We ran r2SCAN on the (120) surface of NiGe4As2 in Pnma (no spin) and found that its E_surf is 0.62 J/m².
When a (20-25)-oriented surface of rhombohedral CaGdCoNi3 in R3m is calculated with r2SCAN, the E_surf is 1.34 J/m².
When a (331)-oriented surface of marshite (cuprous iodide) is calculated with r2SCAN, the E_surf is 0.19 J/m².
When a (0001)-oriented surface of rhombohedral CuIn3S4 in R3m is calculated with r2SCAN (remark: may be polar), the E_surf is 0.14 J/m².
We ran r2SCAN on a (110)-oriented surface of cubic HfPdGe in F-43m and found that its E_surf is 2.09 J/m².
When a (10-1)-oriented surface of monoclinic LaAgZnTeO6 in P21 is calculated with r2SCAN (remark: perhaps lowered by a distortion), the E_surf is 0.76 J/m².
We ran r2SCAN on the (110) surface of Cd4SeS3 in P-43m and found that its E_surf is 0.43 J/m².
When a (100)-oriented surface of cubic TaCu3Po4 in P-43m is calculated with r2SCAN, the E_surf is 0.36 J/m².
When a (210)-oriented surface of cubic Cd6InSb4I3 in Fm-3m is calculated with r²SCAN+rVV10, the E_surf is 0.23 J/m².
When a (101)-oriented surface of tetragonal dilithium oxide in I41/amd is calculated with r2SCAN, the E_surf is 0.67 J/m².
When a (121)-oriented surface of tetragonal CdIn2SnAs4 in I-4 is calculated with r²SCAN+rVV10, the E_surf is 0.72 J/m².
We ran r²SCAN+rVV10 on a (01-14)-oriented surface of trigonal Mg2HgTe3 in P3m1 and found that its E_surf is 0.39 J/m².